First-principles data

## Li2MnOS in P4/mmm
r2SCAN meta-GGA results
calculated minimum direct energy gap: 1.75 eV